{"compound": "Al2B2N3Sb", "space_group": "Amm2", "system": "P = 16 GPa", "method": "r²SCAN", "density of states within about 0.2 eV of the Fermi level [states/eV per atom]": 0.141}
{"compound": "MnFeCoPd", "space_group": "Amm2", "method": "PBE", "density of states within about 0.2 eV of the Fermi level [states/eV per atom]": 0.845, "spin polarisation near the Fermi level [%]": -61.10, "largest spin moment on one atom [μB]": 3.580}
{"compound": "phosphorus", "space_group": "Cmce", "method": "r2SCAN+D3(BJ)", "density of states within about 0.2 eV of the Fermi level [states/eV per atom]": 0.014}
{"compound": "Ni4Si3Ge", "space_group": "Pm", "method": "LDA", "density of states within about 0.2 eV of the Fermi level [states/eV per atom]": 0.300}
{"compound": "rock-salt scandium monosulfide", "system": "biaxially strained by +4.5% in the (111) plane, cell otherwise fixed", "method": "PBEsol", "density of states within about 0.2 eV of the Fermi level [states/eV per atom]": 0.563, "mean Fermi velocity [10⁵ m/s]": 6.764, "energy relative to the unstrained cell [meV/atom]": 46.92, "mean in-plane stress, positive in tension [GPa]": 9.061}
{"compound": "Zr6FeTe2", "space_group": "P-62m", "system": "(0001) biaxial strain, ε = -3%", "method": "vdW-DF-C09", "density of states within about 0.2 eV of the Fermi level [states/eV per atom]": 1.051}
{"compound": "Fe3AlB", "space_group": "Pm-3m", "method": "LAK", "density of states within about 0.2 eV of the Fermi level [states/eV per atom]": 0.844, "spin polarisation near the Fermi level [%]": -71.35, "largest spin moment on one atom [μB]": 2.593}
{"compound": "Ag3Au2InSn2", "space_group": "Pm", "system": "-2.4% uniaxial strain along [001], other dimensions held", "method": "WC", "density of states within about 0.2 eV of the Fermi level [states/eV per atom]": 0.317}
{"compound": "zirconium disilicide", "space_group": "Fddd", "system": "(001) biaxial strain, ε = +3%", "method": "revPBE", "density of states within about 0.2 eV of the Fermi level [states/eV per atom]": 0.345}
{"compound": "Ge3C", "space_group": "P21/m", "method": "MS2", "density of states within about 0.2 eV of the Fermi level [states/eV per atom]": 0.156}
{"compound": "In2NAs", "space_group": "P3m1", "method": "LAK", "density of states within about 0.2 eV of the Fermi level [states/eV per atom]": 0.160}
{"compound": "NaLiMn2Se4", "space_group": "Pm", "method": "PBE", "remark": "doubtful: the average over energy may be far from the value at the Fermi level itself, and can even change the other way", "density of states within about 0.2 eV of the Fermi level [states/eV per atom]": 0.419}
{"compound": "GaAlCO", "space_group": "P3m1", "system": "+3.6% uniaxial strain along [0001]", "method": "PBE+D3(BJ)", "density of states within about 0.2 eV of the Fermi level [states/eV per atom]": 0.093}
{"compound": "TaSi3C4", "space_group": "P3m1", "system": "+1.6% uniaxial strain along [0001]", "method": "PBE", "density of states within about 0.2 eV of the Fermi level [states/eV per atom]": 0.374}
{"compound": "Fe2CoNi", "space_group": "Pmmm", "method": "PBEsol", "density of states within about 0.2 eV of the Fermi level [states/eV per atom]": 1.069, "mean Fermi velocity [10⁵ m/s]": 2.868, "spin polarisation near the Fermi level [%]": -40.47, "largest spin moment on one atom [μB]": 2.484}
{"compound": "LaZn", "space_group": "Pm-3m", "method": "PBEsol", "density of states within about 0.2 eV of the Fermi level [states/eV per atom]": 0.998, "mean Fermi velocity [10⁵ m/s]": 4.422}